Calculated properties

When a neutral In atom on Ga's site in GaAs (001) (clean, c(4x4) beta reconstruction) (1.28 nm² surface cell) is calculated with RPBE//r²SCAN+rVV10 (remark: r2SCAN+rVV10 missed its lab check), the segregation energy from the ninth atomic layer to the third atomic layer (negative if favourable) is -0.22 eV, the segregation energy from the ninth atomic layer to the fifth atomic layer (negative if favourable) is -0.03 eV and the segregation energy from the ninth atomic layer to the seventh atomic layer (negative if favourable) is -0.03 eV.
We ran RPBE//r²SCAN+rVV10 on a neutral Si atom on Ga's site in clean GaAs(001)-c(4×4)β (1.28 nm² cell) (remark: r2SCAN+rVV10 missed its lab check) and found that its segregation energy from the ninth atomic layer to the third atomic layer (negative if favourable) is -0.69 eV, its segregation energy from the ninth atomic layer to the fifth atomic layer (negative if favourable) is -0.26 eV and its segregation energy from the ninth atomic layer to the seventh atomic layer (negative if favourable) is -0.12 eV.